EAM (force field) run on L12 Au₃Pd(111) surface, slab thickness = 9.3 Å finished: surface formation energy = 1.05 J/m^2
PET-OMAD-S (machine-learned potential) run on SnAgAu₂(11-20) surface [P-6m2, no. 187], slab thickness = 6.2 Å finished: surface formation energy = 0.77 J/m^2
PET-OMat-S (machine-learned potential) run on Ni2GeSi [P21], (001) surface, 9.1 Å film finished: surface formation energy = 0.73 J/m^2
PBE+D3(BJ) run on stishovite (silica) [P4₂/mnm, no. 136], (110)-oriented surface, slab thickness = 14.7 Å (remark: doubtful: it includes the strain energy of another functional's geometry) finished: surface formation energy = 1.76 J/m^2 [experiment: SiO2 (amorphous): mean surface energy = 0.26 J/m² (296 K, total surface energy, anhydrous, heat of solution)]